compound, symmetry, case, theory, result
(0 1 0)-oriented BaPt2InSn surface, No. 11, 4.7 Å thick film, hybrid DFT (HSE06), electron work function 2.92 eV
(0 1 0)-oriented Sc4CP2 surface, No. 55, 15.5 Å thick film, HSEsol, calculated band-gap energy 0.00 eV